Simulation summary

Compound; Symmetry; Theory; Heat of formation [eV/atom]
Tl2PuBr6; P-31m; r2SCAN+rVV10; -1.29
Rb2Te3; Pnma; r2SCAN+rVV10; -0.87